Simulation summary

* Ba₂CaSnSe₂S₂ (#10): r2SCAN one-third of the trace of the high-frequency dielectric tensor 6.189, isotropically averaged refractive index n(λ → ∞) 2.488
* Mg2AsSbO6 (R-3): r2SCAN one-third of the trace of the high-frequency dielectric tensor 4.785, isotropically averaged refractive index n(λ → ∞) 2.188, birefringence (n_e − n_o) 0.190
* InBiV₂O₈ (#119): PBEsol one-third of the trace of the high-frequency dielectric tensor 5.593, isotropically averaged refractive index n(λ → ∞) 2.365, birefringence (n_e − n_o) 0.244
* Cs₂Ac₂SeS₃ (#6), +1.6% uniaxial deformation along [100]: r2SCAN+D4 one-third of the trace of the high-frequency dielectric tensor 4.189, isotropically averaged refractive index n(λ → ∞) 2.047
* MgAlInS₄ (#16): PBEsol one-third of the trace of the high-frequency dielectric tensor 5.197, isotropically averaged refractive index n(λ → ∞) 2.280
* lead hafnate (PbHfO₃) (#8): PBEsol one-third of the trace of the high-frequency dielectric tensor 6.072, isotropically averaged refractive index n(λ → ∞) 2.464
* NaAgPbSnCl₆ (#146): LDA (remark: doubtful) one-third of the trace of the high-frequency dielectric tensor 4.059, isotropically averaged refractive index n(λ → ∞) 2.015, birefringence (n_e − n_o) -0.040
* CaAl2Te4 (Cccm): PBEsol one-third of the trace of the high-frequency dielectric tensor 8.671, isotropically averaged refractive index n(λ → ∞) 2.945
* MgBeZn₄Se₂Te₄ (#8): PBEsol one-third of the trace of the high-frequency dielectric tensor 7.783, isotropically averaged refractive index n(λ → ∞) 2.790
* MgHgS2 (Pmc21): r2SCAN+D3(BJ)-ATM one-third of the trace of the high-frequency dielectric tensor 5.474, isotropically averaged refractive index n(λ → ∞) 2.340
* Rb₂SrCaAs₂ (#115): r2SCAN one-third of the trace of the high-frequency dielectric tensor 5.262, isotropically averaged refractive index n(λ → ∞) 2.294
* TaCoGe (#216): PBEsol one-third of the trace of the high-frequency dielectric tensor 20.00, isotropically averaged refractive index n(λ → ∞) 4.472, birefringence (n_e − n_o) 0.000
* Ca₂MgO₃ (#164): r2SCAN one-third of the trace of the high-frequency dielectric tensor 3.453, isotropically averaged refractive index n(λ → ∞) 1.858, birefringence (n_e − n_o) -0.001
* BaWSe₄ (#141), (001)-plane biaxial strain: +2%, cell clamped out of plane: r2SCAN one-third of the trace of the high-frequency dielectric tensor 4.752, isotropically averaged refractive index n(λ → ∞) 2.180
* AgAsO2 (P21/m): EV93 one-third of the trace of the high-frequency dielectric tensor 6.109, isotropically averaged refractive index n(λ → ∞) 2.472
* ScHOSe (#11): r2SCAN+D3(BJ) one-third of the trace of the high-frequency dielectric tensor 6.324, isotropically averaged refractive index n(λ → ∞) 2.515